Simulation summary

crystal	symmetry	case	functional	remark	result
Mg2Mn2S3Se	R3m	-	PBEsol+DMFT	not the ground state	largest long-lived d-shell local moment in the paramagnetic state 4.806 μ_B; largest instantaneous d-shell magnetic moment 4.826 μ_B
P5Sc4V	Immm	-	PBEsol+DMFT	-	largest long-lived d-shell local moment in the paramagnetic state 1.697 μ_B; largest instantaneous d-shell magnetic moment 2.348 μ_B; mass enhancement m*/m 2.637
Au3Mn2Pd3	Pmmm	-	PBEsol+DMFT	-	largest long-lived d-shell local moment in the paramagnetic state 4.083 μ_B; largest instantaneous d-shell magnetic moment 4.157 μ_B
Au5Mo	P-62m	-	PBEsol+DMFT	-	largest long-lived d-shell local moment in the paramagnetic state 1.137 μ_B; largest instantaneous d-shell magnetic moment 2.191 μ_B; mass enhancement m*/m 1.986
WV3C2N2	P-6m2	-	PBEsol+DMFT	-	largest long-lived d-shell local moment in the paramagnetic state 0.340 μ_B; largest instantaneous d-shell magnetic moment 1.802 μ_B; mass enhancement m*/m 1.382
AlFeGa4	I4/mcm	+3% axial strain along [110] at fixed cross-section	PBEsol+DMFT	-	largest long-lived d-shell local moment in the paramagnetic state 0.539 μ_B; largest instantaneous d-shell magnetic moment 1.748 μ_B; mass enhancement m*/m 1.436
Cu7Ni3	C2/m	-	PBEsol+DMFT	-	largest long-lived d-shell local moment in the paramagnetic state 0.198 μ_B; largest instantaneous d-shell magnetic moment 0.975 μ_B; mass enhancement m*/m 1.506
MgFeC2O6	R-3	-	PBEsol+DMFT	-	largest long-lived d-shell local moment in the paramagnetic state 3.867 μ_B; largest instantaneous d-shell magnetic moment 3.884 μ_B
NiPt2Ru5	R-3m	-	PBEsol+DMFT	-	largest long-lived d-shell local moment in the paramagnetic state 0.542 μ_B; largest instantaneous d-shell magnetic moment 1.684 μ_B; mass enhancement m*/m 1.466
CN3Ti2Zr2	R3m	-	PBEsol+DMFT	-	largest long-lived d-shell local moment in the paramagnetic state 0.114 μ_B; largest instantaneous d-shell magnetic moment 1.441 μ_B; mass enhancement m*/m 1.105
Pd4Cd3	R-3	on the lattice of Pd4In3	PBEsol+DMFT	-	largest long-lived d-shell local moment in the paramagnetic state 0.012 μ_B; largest instantaneous d-shell magnetic moment 0.497 μ_B; mass enhancement m*/m 1.001
Fe3Ga4Mn2	P-3m1	under an applied pressure of 12 GPa	PBEsol+DMFT	-	largest long-lived d-shell local moment in the paramagnetic state 2.372 μ_B; largest instantaneous d-shell magnetic moment 2.845 μ_B
nickel oxide (NiO)	Pca21	keeping the SnO lattice	PBEsol+DMFT	-	largest long-lived d-shell local moment in the paramagnetic state 1.839 μ_B; largest instantaneous d-shell magnetic moment 1.893 μ_B
CoLu3O	R-3c	-	PBEsol+DMFT	-	largest long-lived d-shell local moment in the paramagnetic state 0.161 μ_B; largest instantaneous d-shell magnetic moment 1.443 μ_B; mass enhancement m*/m 1.131
AgFe2Se2	I4/mmm	-	PBEsol+DMFT	-	largest long-lived d-shell local moment in the paramagnetic state 1.931 μ_B; largest instantaneous d-shell magnetic moment 2.410 μ_B
MnTa2	I4/mmm	-	PBEsol+DMFT	-	largest long-lived d-shell local moment in the paramagnetic state 0.098 μ_B; largest instantaneous d-shell magnetic moment 1.788 μ_B; mass enhancement m*/m 1.126
As3MnPt4Y2	P-4m2	-	PBEsol+DMFT	-	largest long-lived d-shell local moment in the paramagnetic state 3.802 μ_B; largest instantaneous d-shell magnetic moment 3.913 μ_B
anti-rutile dititanium nitride	-	-	PBEsol+DMFT	-	largest long-lived d-shell local moment in the paramagnetic state 0.063 μ_B; largest instantaneous d-shell magnetic moment 1.562 μ_B; mass enhancement m*/m 1.184
Ag5CrP	P4/mmm	keeping the CrPd5P lattice	PBEsol+DMFT	-	largest long-lived d-shell local moment in the paramagnetic state 4.454 μ_B; largest instantaneous d-shell magnetic moment 4.516 μ_B
dicobalt arsenide (Co2As)	I4/mmm	-	PBEsol+DMFT	-	largest long-lived d-shell local moment in the paramagnetic state 0.158 μ_B; largest instantaneous d-shell magnetic moment 1.402 μ_B; mass enhancement m*/m 1.524
Co3GaGe2	P6/mmm	-	PBEsol+DMFT	-	largest long-lived d-shell local moment in the paramagnetic state 0.265 μ_B; largest instantaneous d-shell magnetic moment 1.384 μ_B; mass enhancement m*/m 1.520
PrPtPdAl	P63mc	-	PBEsol+DMFT	-	largest long-lived d-shell local moment in the paramagnetic state 0.020 μ_B; largest instantaneous d-shell magnetic moment 0.726 μ_B; mass enhancement m*/m 1.003
MoTa2W4	R-3m	-	PBEsol+DMFT	-	largest long-lived d-shell local moment in the paramagnetic state 0.076 μ_B; largest instantaneous d-shell magnetic moment 1.706 μ_B; mass enhancement m*/m 1.011
LaMn2NSn2	Cmmm	-	PBEsol+DMFT	-	largest long-lived d-shell local moment in the paramagnetic state 3.503 μ_B; largest instantaneous d-shell magnetic moment 3.723 μ_B